With r²SCAN on r²SCAN+rVV10 geometries, we obtain for a surface O atom (bonded to 2 La, and to Ta of the adsorbate; 0.2 Å above the adsorbate-free surface's top heavy atom) beside the adsorbed product of the step O-H* + TaCl5 → O-TaCl4* + HCl on hydroxylated hexagonal La$_{2}$O$_{3}$(0001) (10.0 OH/nm²) (areal coverage of 0.83 per square nanometer) (remark: one of several forms of this termination; the surface is metastable, as it has a lower form; the product may have lower forms; a little less sure, as it converged slowly) a Bader charge of O (with the core hole, counting its charge) of -0.64 e.

Calculations on the reaction SiH3N(CH3)2* → SiH2N(CH3)2* + H* on Si-terminated IrSi(011) (axes b < a < c) precovered with 3.8 N(CH3)2 per nm² (A = 1.57 nm²) with r²SCAN+rVV10//rev-vdW-DF2 (remark: the same calculation in rev-vdW-DF2 missed its lab check on clean surfaces' barriers; the layer rearranges into a higher form than its reference, and a lower one may exist; any barrier to entering the layer is left out) yield an energy of the transition state relative to the gas-phase reactant of -0.42 eV.

Calculations on cubic elemental iron in Im$\bar{3}$m, no. 229 (sheared along [11$\bar{1}$] on (112), cell otherwise free to relax) with DFT-PBEsol (remark: past the first instability in PBEsol) yield a lowest phonon frequency (over a small supercell's wavevectors without the translations, negative if imaginary, at 24.5% shear strain) of 2.86 THz, a lowest phonon frequency (over a small supercell's wavevectors without the translations, negative if imaginary, at 28% shear strain) of 2.22 THz and a lowest phonon frequency (over a small supercell's wavevectors without the translations, negative if imaginary, at 31.5% shear strain) of 1.36 THz.

With optB88-vdW//rev-vdW-DF2, we obtain for the splitting of adsorbed CO into adsorbed carbon and oxygen atoms on the molybdenum (110) surface already carrying 8.9 chlorine atoms per square nanometer (A = 1.12 nm²) (remark: the same calculation in rev-vdW-DF2 missed its lab check on clean surfaces' barriers; the surface itself rearranges; the layer rearranges into a higher form than its reference, and a lower one may exist; the barrier may be too high, as the path starts above the reactants' lowest state) a reverse activation barrier from the separately adsorbed products of 2.87 eV.

Calculations on the aqueous cleavage of the Ti-O bond of Ti(OH)3-OTi(OH)3 (a cluster model of TiO2) by acid hydrolysis with H3O⁺ (4 further explicit waters, etchant at 1 mol/L, hydrolysis) with B3LYP-D4/C-PCM (remark: this method missed its lab check; the metal has fewer neighbors than in many solids, so may react far more easily than its film; the metal may hold too few waters; ωB97M-V's barriers on metals are below measured ones; forms with a further bridge, which can be much lower, were left out) yield a Gibbs energy rise at 25 °C (between the two points that set ωB97M-V's barrier) of 49.9 kJ/mol.

Calculations on Ag at the Ga position (AgGa) in α-gallium mononitride (charge -1, spin 1/2, about C3v symmetry, nucleus: Ag with 4 N at 2.14 to 2.20 Å, part of the defect, 2.14 Å from the atom with the most spin) with DFT-HSE06 (remark: transition-metal guests' couplings missed their lab check; the orbital term is left out, and may be large) yield an isotropic ¹⁰⁷Ag hyperfine coupling a of 86.5 MHz and an axial ¹⁰⁷Ag hyperfine coupling b (A∥ = a + 2b) of -29.2 MHz.

Calculations on a C atom (in a molecule with no bond to the surface; bonded to 3 H and C; 0.5 Å below the adsorbate-free surface's top heavy atom) of intact adsorbed Hf(MeCp)2Me(OMe) on trimethylsilylated α-cristobalite SiO$_{2}$(101) (2.4 OSiMe3/nm², 2.4 OH/nm²) (areal coverage of 0.61 per square nanometer) with r²SCAN+rVV10 (remark: one of several forms of this termination) yield a bond length C-H of 1.09 Å and a bond length C-C of 1.49 Å.

Calculations on the reaction Hf* + 4 Cl* + 2 Hacnac(g) → Hf vacancy + HfCl2(acnac)2(g) + 2 HCl(g) (acnac = 4-iminopent-2-en-2-olate) at a top Hf atom (originally bonded to 4 O and 3 Cl) on m-HfO$_{2}$($\bar{1}$11) chlorinated to 9.2 Cl per nm² (cell area 1.31 nm²) with RPBE//r²SCAN+rVV10 (remark: r2SCAN+rVV10 missed its lab check on which materials etch; includes the strain of a crowded layer; may include a rearrangement of the surface) yield an overall reaction energy per atom removed of -2.41 eV.

Calculations on a neutral Sb atom on N's site in H-covered GaN(0001)-2×2 with N adatoms (1.05 nm² cell) with r²SCAN+rVV10 yield a Bader charge of the Sb atom (in the sixth atomic layer) of -0.70 e.

With DD-PBE0 on HSE06 geometries, we obtain for an interstitial vanadium atom in zinc-blende SiGe (an ordered alloy, charge +1, spin 2, about Td symmetry, nucleus: V with 4 Si at 2.51 Å and 6 Ge at 2.80 to 2.82 Å, part of the defect and with the most spin) (remark: the ground state is unsure; a mean over unlike nuclei or directions) a net spin on the atom (in its Voronoi cell) of 2.624 electrons.

With RPBE, we obtain for an isolated Au adatom at the B-type step (triangular microfacet) on Al(111) (remark: the same calculation in r2SCAN+rVV10 missed its lab check on barriers) a hopping barrier on the upper terrace of 0.103 eV, a hopping barrier along the step's foot of 0.499 eV, a barrier for descending the step by a hop, from its upper edge of 0.151 eV, a Ehrlich-Schwoebel barrier by a hop (descent saddle less terrace saddle) of -0.009 eV, a barrier for descending the step by exchange, from its upper edge of 0.111 eV and a Ehrlich-Schwoebel barrier by exchange (descent saddle less terrace saddle) of -0.049 eV.

With DFT-r2SCAN, we obtain for an O atom (bonded to 2 Ga and 1 Zn; 3.28 Å from the defect) at an O vacancy (charge +2; the missing O was bonded to 2 Ga and 1 Zn; nearest metals Zn at 2.0 Å, Ga at 2.4 Å, Ga at 3.0 Å, Zn at 3.5 Å and In at 3.6 Å) in amorphous mixed oxide of indium, gallium and zinc in the atomic proportions 1:4:1 (remark: such values missed their lab check; a learned potential made the glass) a quadrupole coupling C_Q of ¹⁷O of 6.27 MHz and a field-gradient asymmetry η of 0.66.

With DFT-r2SCAN, we obtain for interstitial O at the (112)[1-10] symmetric tilt grain boundary in C11b WSi2 (most stable interstitial site that displaces no host atom, one solute atom per 0.82 nm²) (remark: not checked against measurements) a segregation energy from an interstitial site in bulk WSi2 (negative if bound) of -1.93 eV.

Calculations on an In atom (bonded to 5 O; to 6 O without the defect; 4.00 Å from the defect) at an O vacancy (charge 0; the missing O was bonded to 2 In, 1 Ga and 1 Zn; nearest metals Zn at 1.7 Å, Ga at 2.0 Å, In at 2.4 Å, In at 2.6 Å and Ga at 3.2 Å) in amorphous In-Ga-Zn oxide (In:Ga:Zn = 4:1:1) with LAK on r²SCAN geometries (remark: such values missed their lab check, which had only other elements; a learned potential made the glass) yield a quadrupole coupling C_Q of ¹¹⁵In of 227 MHz.

Calculations on Ge on Zr's site in monoclinic ZrO2 in P21/c (neutral) with DFT-PBEsol yield a distance from Ge to O (the 4th nearest O) of 1.97 Å, a stretching force constant between Ge and O (the 4th nearest O) of 2.9 eV/Å², a distance from Ge to O (the 5th nearest O) of 2.00 Å, a stretching force constant between Ge and O (the 5th nearest O) of 2.1 eV/Å², a distance from Ge to O (the 6th nearest O) of 2.13 Å and a stretching force constant between Ge and O (the 6th nearest O) of -2.6 eV/Å².

Calculations on dissolved V in cubic wolfram in Pm$\bar{3}$n, no. 223 with DFT-r2SCAN (remark: this method missed its lab check on differences between solutes) yield an equilibrium activation energy of diffusion by vacancies, from its most stable site of 6.67 eV.

Calculations on Na at the Si position (NaSi) in zircon-type hafnium(IV) silicate with r²SCAN with HSE06 band edges (remark: an unsure finite-size correction; the host's gap may be too narrow; the carriers probably lie mostly on the host's atoms) yield a transition level above valence band (-2/-3) of 2.67 eV and a transition level below conduction band (-2/-3) of 4.58 eV.

With transition-state theory on HSE06-D3(BJ)//r²SCAN+rVV10, we obtain for the reaction H* + H* → H2(g) (recombinative desorption) at two bonded surface atoms (In-H and As-H) on otherwise clean InAs(110) (1.57 nm² cell) (remark: r2SCAN+rVV10 missed its lab check on barriers) a log10 of the rate constant of crossing the barrier in s⁻¹ (400 °C) of 2.8, a log10 of the rate constant of crossing the barrier in s⁻¹ (550 °C) of 4.7 and a log10 of the rate constant of crossing the barrier in s⁻¹ (700 °C) of 6.0.

Calculations on Pd substituting for Ru in amorphous Ru$_{70}$Ta$_{30}$ (mean of the per-site values) with DFT-r2SCAN (remark: a learned potential made the glass) yield a Bader charge of Pd of -0.64 e, a Bader volume of Pd of 15.7 Å³, a magnetic moment of Pd of 0 μB and a distance from Pd to its nearest atom of 2.55 Å.

Calculations on the reaction NH2* → NH* + H* on Ru(10-15) precovered with 8.9 NH per nm² (1.35 nm² cell) with harmonic transition-state theory on optB88-vdW//rev-vdW-DF2 (remark: the same calculation in rev-vdW-DF2 missed its lab check on clean surfaces' barriers; the layer rearranges into a higher form than its reference, and a lower one may exist) yield a log10 of the backward rate constant in s⁻¹ (300 °C, per site at unit coverages) of 4.3.

With harmonic transition-state theory on r²SCAN+rVV10//rev-vdW-DF2, we obtain for the reaction AlCl3* → AlCl2* + Cl* on Al/Ni-terminated NiAl(110) precovered with 22.4 Ni per nm² (0.94 nm² cell) (remark: the same calculation in rev-vdW-DF2 missed its lab check on clean surfaces' barriers; the surface itself rearranges; may include the slab's own magnetism; the program warned about an electronic state; the layer rearranges into a higher form than its reference, and a lower one may exist; may be too fast, as any rise to the separated fragments isn't counted) a log10 of the forward rate constant in s⁻¹ (200 °C) of 9.4, a log10 of the forward rate constant in s⁻¹ (300 °C) of 10.0 and a log10 of the forward rate constant in s⁻¹ (400 °C) of 10.4.

With HSE06-D3//r²SCAN+rVV10, we obtain for GaMe3 adsorbed on hydroxylated α-Al2O3(0001), with 5.1 terminal OH and 5.1 bridging OH per nm² (undissociated, 0.73 molecules/nm²) (remark: not checked against measurements) an adsorption energy (negative if bound) of -0.99 eV.

With DFT-PBEsol, we obtain for interstitial He at the 1/2⟨111⟩ edge dislocation in cubic columbium in Im$\bar{3}$m, no. 229 (1/2⟨111⟩(110) slip system, dislocation line along ⟨112⟩, one defect every 8.0 Å along the dislocation) a distance from He to its nearest atom (in the bulk) of 1.99 Å and a Löwdin charge of He (in the bulk) of 0.24 e.

Calculations on substitutional N on an O site near the amorphous Al$_{2}$O$_{3}$/amorphous InGaZn$_{4}$O$_{7}$ interface (0.3 Å into the amorphous Al2O3 from interface 1, at a site bonded to 1 Al + 1 Ga + 2 Zn, Fermi level at the VBM of amorphous InGaZn4O7, against N2 molecules and O2 molecules) with DFT-r2SCAN (remark: one site in one model; not converged with the cell's size; not checked against measurements) yield a formation energy (charge +1) of 4.45 eV.

With PBE0-D3(BJ)/SMD//B3LYP-D4, we obtain for the aqueous cleavage of the Si-O bond of Si(NH2)(OH)2-OSiH3 (a cluster model of silicon oxynitride) by HO2⁻ (keeping its O-O bond) (3 further explicit waters, etchant at 1 mol/L, associative path) (remark: this method missed its lab check) a Gibbs energy of the reactant complex relative to the separated reactants (25 °C) of -10.8 kJ/mol, a Gibbs energy of the first transition state relative to the separated reactants (Si-O forms and H transfer, 25 °C) of 39.0 kJ/mol, a Gibbs energy of the first intermediate relative to the separated reactants (adduct, 25 °C) of 8.6 kJ/mol, a Gibbs energy of the second transition state relative to the separated reactants (H transfer, 25 °C) of 18.4 kJ/mol, a Gibbs energy of the second intermediate relative to the separated reactants (adduct, 25 °C) of -1.8 kJ/mol and a Gibbs energy of the third transition state relative to the separated reactants (Si-O forms, 25 °C) of 36.7 kJ/mol.

Calculations on BP (F-43m) at a substitutional C doping level of 6.7×10²⁰ cm⁻³ (B-site dopant fraction x = 1.56%) (neutral dopants arranged periodically, fixed undoped r2SCAN cell, without spin-orbit interaction) with LAK on r²SCAN geometries (remark: not checked against measurements) yield a number of free electrons per dopant of 1.

Calculations on Si$_{2}$Cl$_{6}$ on Si-terminated NiSi$_{2}$(111) with 15.6 Ni atoms per nm² preadsorbed (A = 1.15 nm²) with r²SCAN+rVV10//rev-vdW-DF2 (remark: the same calculation in rev-vdW-DF2 missed its lab check on clean surfaces) yield an adsorption energy (negative if bound) of -1.31 eV.

With r²SCAN-D4/SMD//B3LYP-D4, we obtain for the Si-N cleavage reaction in silicon nitride wet etching by aqueous H$_{2}$PO$_{4}$⁻ (model cluster Si(NH$_{2}$)$_{2}$(OH)-N(SiH$_{3}$)$_{2}$) (3 additional explicit water molecules, 1 M etchant, associative pathway, not the lowest path found) (remark: this method missed its lab check; ωB97M-V's Si-N barriers are far below those from measured etch rates) a Gibbs energy barrier at 25 °C (largest rise from the reactants or any minimum reached first) of 28.2 kJ/mol.

Calculations on the rearranged defect that replaces one Al with N in cubic AlOs in Pm$\bar{3}$m, no. 221 with LAK + defect scattering theory (remark: not checked against measurements; may depend on the cell's size; spin-orbit coupling would change it; probably only metastable against splitting into two defects) yield a residual resistivity in the dilute limit of 17.0 μΩ cm per at.%.

Calculations on the aqueous conversion of [Zr(C4H3O6)(OH)2(H2O)2]⁻ (distorted pentagonal bipyramidal, singlet, ligand bound by 1 alcohol O, 1 alcohol OH and 1 carboxyl O, protonated at coordinated alcohol O) to [Zr(C4H4O6)(OH)3(H2O)2]⁻ (octahedral, singlet, ligand bound by 1 carboxyl O, protonated at alcohol O ×2) (balanced by liquid water; ligand, in any protonation state: L-tartrate) with r²SCAN-D4/SMD//B3LYP-D4 with no outer waters (remark: not checked against measurements) yield a standard Gibbs energy change at 25 °C of -1.0 kJ/mol.

With DFT-r2SCAN, we obtain for hexagonal zirconium boride in P6/mmm, no. 191 (AlB$_{2}$ structure, under uniaxial tensile stress along [10$\bar{1}$0]) a shortest B-B distance (among the unstrained crystal's neighbours, at the highest stress) of 1.79 Å, a longest B-B distance (among the unstrained crystal's neighbours, at the highest stress) of 2.16 Å, a shortest Zr-B distance (among the unstrained crystal's neighbours, at the highest stress) of 2.57 Å and a longest Zr-B distance (among the unstrained crystal's neighbours, at the highest stress) of 2.60 Å.

With PBE0-D3(BJ)/SMD//B3LYP-D4, we obtain for the SiH$_{2}$(SiH$_{3}$)-H + H$_{2}$O$_{2}$ + HCl reaction in water oxidizing the Si-H bond (silicon cluster model) (+3 explicit H2O, [preassociated etchant] = 1 M, one-step oxidation) (remark: this method missed its lab check; the change with temperature is unreliable) a log10 of the Eyring rate per bond in s⁻¹ (80 °C, 1 mol/L of preassociated etchant) of -6.3.